Bi3 Cu1 Ti2 in P-4m2; rMS-RPBEl; density of states within about 0.4 eV of the Fermi level 0.762 states/eV per atom
Ge7 Sn1 in C2/m; HISS; density of states within about 0.4 eV of the Fermi level 0.010 states/eV per atom
Al3 Ga1 P1 Sb3 in R3m, point defect V_Ga (q = 0), 32-atom simulation cell; r2SCAN; density of states within about 0.4 eV of the Fermi level 0.271 states/eV per atom
Hf3 Ru4 Zr1 in Pmmm, point defect H_i (q = 0), 32-atom simulation cell; r2SCAN+SOC; density of states within about 0.4 eV of the Fermi level 0.320 states/eV per atom
Al1 B1 Ga4 N4 Sb2 in Cm; optB88-vdW; density of states within about 0.4 eV of the Fermi level 0.235 states/eV per atom
Nb2 S5 Se3 W2 in Cm, point defect V_S (q = 0) (site 5 of 5), 24-atom simulation cell; HSE06 (remark: doubtful: the average over energy may be far from the value at the Fermi level itself, and can even change the other way); density of states within about 0.4 eV of the Fermi level 0.150 states/eV per atom
Ge1 Ti1 Zr1 in I4/mmm; rev-vdW-DF2; density of states within about 0.4 eV of the Fermi level 0.964 states/eV per atom
Ag1 As2 Ce1 in P4/nmm, point defect V_Ce (q = 0), 32-atom simulation cell; r2SCAN; density of states within about 0.4 eV of the Fermi level 0.931 states/eV per atom; spin polarisation near the Fermi level 19.51 %; largest spin moment on one atom 0.430 μB